Calculated properties

## LaCu₂InO₄ (space group P-3m1, no. 164), (11-20) surface, film thickness 5.4 Å
DFT-PBEsol results
surface energy: 0.7 J/m2

## HfW2RuO8 (space group Cmm2), N substituting for O (site 1 of 4), 1 in 16
AM05 results
remark: doubtful: it includes the strain energy of another functional's geometry
substitution energy: 2.4 eV

## rhombohedral potassium niobium oxide
DFT-PBEsol results
lattice constant a: 5.658 Å
lattice constant c: 6.949 Å

## SnSi₄C (space group Cm, no. 8)
DFT-r2SCAN results
lattice constant a: 10.28 Å
lattice constant b: 3.697 Å
lattice constant c: 12.43 Å

## K4Ag2SbBi (space group Amm2), neutral Bi-on-Sb antisite, 32-atom cell
DFT-r2SCAN results
calculated widest gap near the Fermi level: 1.357 eV
calculated gap between filled and empty levels: 1.357 eV

## Zr₃AlN, slab cut parallel to the (110) plane, thickness ≈ 10 Å
DFT-PBEsol results
lattice constant a: 5.964 Å
lattice constant b: 8.933 Å
mean distance to the nearest neighbour: 2.307 Å
height between the outermost atoms: 8.325 Å

## Zr3Co2PtAl3 (space group P-62m), (10-10) surface, 6.0 Å film
HSE03 results
remark: doubtful: it includes the strain energy of another functional's geometry
surface energy: 2.2 J/m2

## TiTaW₂Mo₄ (space group R-3m, no. 166)
DFT-r2SCAN results
lattice constant a: 4.486 Å
lattice constant c: 43.80 Å